Calculated properties

With rev-vdW-DF2//r2SCAN+rVV10, we obtain for the reaction SiPh(OMe)3 → SiPh(OMe)2* + OMe* (SiPh(OMe)3 = trimethoxy(phenyl)silane) on a-HfO<sub>2</sub> slab with 6.7 surface OH per nm² (surface cell area 1.19 nm²) (remark: r2SCAN+rVV10 missed its lab check on barriers; a lower path may exist; a proton moves first, over the path's highest saddle; one patch of a glass that a learned potential made; other bonds change too) a transition-state energy (relative to the separated reactants, after a proton's move) of -1.31 eV. With r2SCAN+rVV10, we obtain for the In<sub>2</sub>S<sub>3</sub> analogue of monolayer α-In<sub>2</sub>Se<sub>3</sub> (at -1% biaxial strain, uniform polarization reversal at fixed lattice, starting with the fourfold metal below and sixfold above, s is the path length over all atoms) (remark: not checked against measurements) an electrostatic potential offset of the upper vacuum from the lower vacuum at path coordinate s = 2.94 Å of -0.09 V, an electrostatic potential offset of the upper vacuum from the lower vacuum at path coordinate s = 3.35 Å of 0.21 V, an electrostatic potential offset of the upper vacuum from the lower vacuum at path coordinate s = 3.76 Å of 0.64 V, an electrostatic potential offset of the upper vacuum from the lower vacuum at path coordinate s = 4.29 Å of 1.15 V, an electrostatic potential offset of the upper vacuum from the lower vacuum at path coordinate s = 4.71 Å of 1.42 V and an electrostatic potential offset of the upper vacuum from the lower vacuum at path coordinate s = 5.22 Å of 1.62 V. Calculations on aqueous [Co(C3H5O3)(H2O)5]⁺ (octahedral, quartet, ligand bound by 1 carboxyl O, protonated at alcohol O; ligand, in any protonation state: L-lactate) with ωB97M-V/SMD//B3LYP-D4 with 12 explicit outer waters yield a combined IAO charge of all outer-sphere H2O molecules of 0.26 e. Calculations on an In atom (bonded to 5 O at 2.04 to 2.23 Å) in amorphous InGaZnO_x (In/Ga/Zn molar ratio 3/1/2) (non-defective cell, melt-quench realization 7) with r2SCAN with semicore states (remark: such values missed their lab check, which had only other elements; a learned potential made the glass) yield a C_Q (e²qQ/h) of ¹¹⁵In of 264 MHz. Calculations on the C<sub>6</sub>H<sub>8</sub>O<sub>7</sub> molecule in water (singlet, protonated at alcohol O and carboxyl O ×3; ligand, in any protonation state: citrate) with ωB97M-V/SMD//B3LYP-D4 with no outer waters yield a HOMO level of -10.718 eV, an orbital energy of the possibly diffuse LUMO of 0.805 eV, a continuum solvation energy of -93.7 kJ/mol and a magnitude of the dipole moment of 6.27 D. With r2SCAN+rVV10, we obtain for the reaction Ge2H6 → Ge2H5* + H* (with the H going to the surface's N or O, opening one of the surface's Si-N bonds) on a-Si<sub>2</sub>N<sub>2</sub>O with NH<sub>2</sub>, OH and NH surface densities of 1.7, 3.4 and 3.4 nm⁻² (surface cell area 1.18 nm²) (remark: not checked against measurements; its edge-sharing tetrahedra may be unusually reactive; one patch of a glass that a learned potential made; the slab has a lower form) an energy of the adsorbed products relative to the separated reactants of -0.05 eV. With DD-PBE0, we obtain for interstitial H in a non-crystalline In-Ga-Zn mixed oxide (In:Ga:Zn = 1:4:1 by moles of metal) (averaged over sites, E<sub>F</sub> = CBM, ½H<sub>2</sub> reference) (remark: a learned potential made the glass; not checked against measurements) an E<sub>form</sub>, charge state +1 of 0.17 eV and a formation energy in charge state -1 (hydride configurations only for charge -1) of 0.36 eV. Calculations on the band of the O-H stretch of hydrogen-bonded OH bonded to two Ga (the highest in wavenumber of 4 such; 2 modes per cell) on hydroxyl-terminated beta-Ga<sub>2</sub>O<sub>3</sub>(010) with 5.8 terminal and 5.8 bridged OH per nm² (1.4 nm² surface cell) with PBEsol (remark: not checked against measurements) yield an absolute IR intensity A per cell (E-field perpendicular to the surface) of 95 km/mol. With r2SCAN, we obtain for N on O's site in amorphous In-Ga-Zn oxide (In:Ga:Zn = 2:1:2) (charge -1, as a nitride ion, with N bonded to Zn at 1.90 Å, Zn at 1.90 Å, In at 2.09 Å, In at 2.12 Å) (remark: a learned potential made the glass) a highest harmonic vibrational frequency of the defect atoms (host fixed) of 663 1/cm and a net Bader charge of that nitrogen atom of -1.50 e. Calculations on dissociation of adsorbed Ru(CH<sub>2</sub>CHCH<sub>2</sub>) into Ru* and CH<sub>2</sub>CHCH<sub>2</sub>* on Ru(0001) with optB88-vdW//rev-vdW-DF2 (remark: this method puts whole depositions too far uphill) yield a reaction energy at infinite separation of the adsorbed species of 0.10 eV. With r2SCAN, we obtain for nitrogen at the coincidence-site-lattice interface between rhodium (111) and nitrogen-terminated TiN(111) (1.00 nm² of interface per solute atom, surface cell ratio 16:13, relative rotation 13.9°, residual TiN strain -0.4% / -0.4%) (remark: this method missed its lab check; an idealized interface, with no sites tried inside the TiN; the host has moments that may be an artifact) an effect of solute on work of separation, per solute atom, Rice-Wang (positive = cohesion-enhancing, negative = embrittling), Rh-side fracture surface carrying the solute of -1.79 eV and a ΔW<sub>sep</sub> (solute on the Rh fracture surface) of -0.29 J/m2. Calculations on the gas-phase electron–CFBr<sub>3</sub> collision process yielding the CFBr<sub>2</sub>⁺ fragment ion, a neutral Br atom and 2 free electrons with r2SCAN-D4//ωB97X-D3(BJ) yield a thermodynamic threshold energy at 0 K of 10.40 eV. With scalar-relativistic Hartree-Fock, we obtain for a neutral Al atom interacting with a neutral Bi atom in vacuum (lowest-energy state found, separate α and β spatial orbitals) (remark: unlike r2SCAN's) a 2M_S at R = 0.25 Å of 0.00, a 2M_S at R = 0.3 Å of 0.00, a 2M_S at R = 0.35 Å of 0.00, a 2M_S at R = 0.6 Å of 2 and a 2M_S at R = 2 Å of 2. Calculations on the pre-reaction complex of the gas-phase protolysis RhCl(CO)<sub>2</sub> + HCOOH → Rh(HCOO)(CO)<sub>2</sub> + HCl (spin singlet) with ωB97M-V//ωB97X-D3(BJ) (remark: not checked against measurements) yield an enthalpy at 298 K with respect to the infinitely separated reactants of -135.8 kJ/mol. With LDA, we obtain for Al/F co-substituted polar orthorhombic ZrO<sub>2</sub>, Al at 12.5% of the cation sublattice and F at 6.25% of the anion sublattice (zero stress, single Zr<sub>28</sub>Al<sub>4</sub>O<sub>60</sub>F<sub>4</sub> SQS, single domain, axis 1 ∥ long axis, axis 3 ∥ P (fluorite reference)) (remark: not checked against measurements; the polar phase is strongly distorted; a more distorted form of the stress-free polar phase is lower; uncertain, as one strain is very soft) a piezoelectric charge constant d33 of -3.8 pm/V, a piezoelectric charge constant d31 of -11.6 pm/V, a piezoelectric charge constant d32 of -4.5 pm/V, a piezoelectric charge constant d15 of -7.7 pm/V and a piezoelectric charge constant d24 of 10.6 pm/V. Calculations on orthorhombic TiSi<sub>2</sub> [Fddd, No. 70] (structure type C54, axis convention c > a > b, tensile axis [010], other σ<sub>ij</sub> = 0) with r2SCAN (remark: this method missed its lab check) yield a theoretical tensile strength, taken at the first true-stress peak of 28.5 GPa and a σ<sub>ideal</sub>/E of 0.089. With LDA, we obtain for Be-doped layered hexagonal Zn<sub>0.67</sub>Mg<sub>0.33</sub>O (16.7% of cation sites, layers held flat) (zero stress, one Zn<sub>24</sub>Mg<sub>16</sub>Be<sub>8</sub>O<sub>48</sub> special quasirandom structure (SQS)) (remark: not checked against measurements) a unit-cell dimension a of 3.274 Å and a c-axis length of 4.376 Å. Calculations on the elementary step AlHCl<sub>2</sub>* + * → AlHCl* + Cl* on Al<sub>3</sub>Ti(110) with Al termination with rev-vdW-DF2 (remark: this method puts whole depositions too far uphill) yield a reaction energy at infinite separation of the adsorbed species of 0.32 eV. With r2SCAN, we obtain for an In atom (bonded to 5 O; 3.04 Å from the defect) at interstitial H (charge -1; as a hydroxyl; nearest metals Ga at 2.5 Å, Zn at 2.7 Å, In at 3.0 Å, In at 3.2 Å and Zn at 3.6 Å) in amorphous InGaZnO<sub>4</sub> (a-InGaZnO<sub>4</sub>) (remark: not checked against measurements; a learned potential made the glass; metals trap two of the electrons, and in HSE06 such forms are almost never as stable as charge +1; includes a lasting rearrangement of the glass; without the cell's charged background, about 0.2 eV higher per unit of positive charge; with the core hole its sign may differ) an initial-state indium 1s core-electron binding energy minus its mean value in the film without defects of 0.17 eV and an In 1s binding energy shift without final-state effects, relative to the same atom in the absence of the defect of 0.04 eV. With ωB97M-V//ωB97X-D3(BJ), we obtain for the gas-phase reaction NiCl<sub>2</sub>(PH<sub>3</sub>)⁻ → NiCl(PH<sub>3</sub>) + Cl⁻ (remark: not checked against measurements) a dissociation energy D_0 of 1.79 eV. Calculations on an O atom (bonded to 1 In, 1 Ga and 2 Zn; 2.81 Å from the defect) at an O vacancy holding one H (charge +1; as H on metal; the missing O was bonded to 1 In and 2 Zn; nearest metals Zn at 1.8 Å, In at 2.0 Å, Zn at 3.0 Å, Zn at 3.1 Å and Ga at 3.1 Å) in amorphous In-Ga-Zn oxide (In:Ga:Zn = 1:1:4) with r2SCAN (remark: such values missed their lab check; a learned potential made the glass) yield a C_Q(¹⁷O) of 2.90 MHz and an asymmetry parameter η of the electric field gradient tensor of 0.70. With transition-state theory on HSE06-D3(BJ)//r2SCAN+rVV10, we obtain for the reaction MoOF4 → MoOF3* + F* on amorphous WO3 with 4.1 OH per nm² (a model of tungsten's native oxide) (1.46 nm² cell, gas at 10 Pa) (remark: r2SCAN+rVV10 missed its lab check on sticking probabilities; one patch of a glass that a learned potential made; other bonds change too; the product can fall back, so it assumes a further step that takes 1 s; with estimated vibrations) a log10 of the net rate per site in s⁻¹ at 150 °C, for this reaction in the absence of competing ones of -6.2, a log10 of the net rate per site in s⁻¹ at 250 °C, for this reaction in the absence of competing ones of -7.6, a log10 of the net rate per site in s⁻¹ at 350 °C, for this reaction in the absence of competing ones of -8.4 and a log10 of the net rate per site in s⁻¹ at 450 °C, for this reaction in the absence of competing ones of -9.0. With HSE06+D3(BJ)//r2SCAN+rVV10, we obtain for monolayer WSe<sub>2</sub> with an adsorbed Bi_6 cluster (without surface reaction) (remark: the same calculation in r2SCAN+rVV10 missed its lab check; the program warned about an electronic state) an energy of the heaped or upright form less the flat-lying form of -2.01 eV. With scalar-relativistic MP2, we obtain for an isolated pair of neutral Be and Te atoms (lowest electronic state found, relative to the separate atoms) (remark: not checked against measurements) a V(r = 0.4 Å) of 850.8 eV, a V(r = 0.45 Å) of 634.0 eV, a V(r = 0.5 Å) of 481.4 eV, a V(r = 0.6 Å) of 282.5 eV, a V(r = 0.7 Å) of 169.1 eV and a V(r = 0.8 Å) of 104.6 eV.